Simulation summary

Formula; Functional; Sn s contribution to the conduction band minimum [%]
ilmenite-type cadmium metastannate; DFT-r2SCAN; 24.9